Simulation summary

compound; symmetry; case; method; result; observed
Na2HI; P3121; no spin; r2SCAN+rVV10; "density ρ 2.81 g/cm³; cohesive energy 2.36 eV/atom"; -
rhombohedral SeO₃; R3̄c, rhombohedral; -; r2SCAN+rVV10; "density ρ 5.61 g/cm³; energy relative to competing phases 303 meV atom⁻¹; cohesive energy 3.09 eV/atom"; SeO3 (P-421c): density 3.44 g/cm³
monoclinic HgZn₃Ga₄Sb₄Te₄; Cm, monoclinic; spin-unpolarized; r2SCAN+rVV10; "density ρ 5.98 g/cm³; cohesive energy 2.75 eV/atom"; -
hexagonal ZrPd₂; P6₂22, hexagonal; -; r2SCAN+rVV10; "density ρ 9.98 g/cm³; energy relative to competing phases 67 meV atom⁻¹; cohesive energy 5.69 eV/atom; DOS at the Fermi level 0.80 per eV per atom"; -